With PET-MAD-S 1.6 (machine-learned potential), we obtain for tetragonal Cu₄SbAs in P4mm a lowest zone-center optical phonon frequency (negative if imaginary) of 53.02 cm⁻¹. With GFN1-xTB (tight binding), we obtain for monoclinic Ni₄GeSi₃ in P2₁ (remark: doubtful: it relaxed to a cell whose proportions differ from the given one's by over 8%) a lowest zone-center optical phonon frequency (negative if imaginary) of 72.07 cm⁻¹. Calculations on orthorhombic In₃PAsSb in Imm2 with r²SCAN yield a Hill shear modulus of 27.16 GPa, a Young's modulus (Voigt–Reuss–Hill average) of 69.75 GPa, a Poisson's ratio (Voigt–Reuss–Hill average) of 0.284, an empirically predicted hardness HV of 4.101 GPa, a longitudinal sound speed in the polycrystalline material of 4.106 km/s and a polycrystalline shear wave velocity of 2.255 km/s. Calculations on orthorhombic ZnCd₂SeTe₂ in Imm2 with Stillinger-Weber (force field) yield an average volume per atom of 29.9 Å3/atom. With PBE, we obtain for rhombohedral PdPtSi₄ in R-3m (+3% shear strain between [1-100] and [0001]) a density of states within about 0.2 eV of the Fermi energy of 0.447 states/eV per atom and a shearing stress (τ) of -0.403 GPa. With PBE, we obtain for rhombohedral MgGePBi in R3m a mean Fermi velocity ⟨vF⟩ of 7.568 10⁵ m/s. Calculations on monoclinic Zn₆S₂SeTe₃ in Cm with BLYP yield a calculated minimum direct band gap of 1.099 eV. With PBE, we obtain for InAlS3 in P63/mmc a calculated minimum direct band gap of 1.313 eV. Calculations on AlGaN2 in R-3m with PET-MAD-S 1.6 (machine-learned potential) yield a formation enthalpy of -0.83 eV per atom. With PBE+D3(BJ), we obtain for orthorhombic MgCdBr₂I₂ in Pmm2 an average volume per atom of 35.8 Å3/atom. Calculations on Sn2Hf2S7Se in P3m1 with PBE+D3(BJ) yield a ρ of 5.534 g cm⁻³, a mean nearest-neighbor separation of 2.571 Å, a unit cell dimension a of 3.651 Å, a c-axis lattice parameter of 23.33 Å and a ⟨d⟩ from the Hf site to its 6 NNs of 2.548 Å. Calculations on monoclinic SnSiO₄ in C2 with MS2 (remark: doubtful: it includes the strain energy of another functional's geometry) yield a formation enthalpy of -2.00 eV per atom.